Computed values

HSE gives Gd3Na2InS6 (space group C2/m) a K_0 of 45 GPa.

rev-vdW-DF2 predicts that Ba1 Cu1 Ga1 Pd1 (space group R3m) (biaxially strained by +3% in the (0001) plane, cell otherwise fixed) has an electronic density of states near the Fermi level (within about 0.2 eV) of 0.605 states/eV per atom, an average band velocity magnitude at E_F of 5.132 10⁵ m/s, an energy difference ΔE with respect to the unstrained lattice of 19.72 meV per atom and a mean in-plane stress (negative in compression) of 4.211 GPa.

HSE gives Ag8 B1 C3 (space group Pm-3m) (remark: doubtful: it includes the strain energy of another functional's geometry) a formation energy of 1.49 eV per atom.

GGA-PBEsol gives Ge1 Ta1 (space group Fdd2) a mean atomic volume of 17.5 Å³/atom.

mBEEF gives Ba2HgO2Br2 (space group C2/m) a mean atomic volume of 27.6 Å³/atom.

GGA-PBEsol gives La2 Mg1 O6 Ti1 (space group C2/m) (uniaxial strain ε = -1.2% along [001]) an energy difference ΔE with respect to the unstrained lattice of 1.430 meV per atom and an axial stress under uniaxial loading (tensile positive) of -3.165 GPa.

rSCAN predicts that Ca1 Pt2 Y1 (space group P4/mmm) (uniaxial strain ε = +1.5% along [001]) (remark: doubtful) has an average band velocity magnitude at E_F of 6.903 10⁵ m/s.

PET-OMAD-S (machine-learned potential) gives Ga3NSbAs (space group Cc) a G_H of 45.43 GPa, a Young's modulus (Voigt–Reuss–Hill average) of 113.7 GPa, a maximum phonon frequency at Γ (simulation cell) of 570.2 cm⁻¹, a ΔE_mix vs. Imm2 Ga₃NAs₂ and Imm2 Ga₃NSb₂ of 13.93 meV per atom, an isotropic Poisson ratio (VRH) of 0.252 and a polycrystalline longitudinal sound velocity of 4.819 km s⁻¹.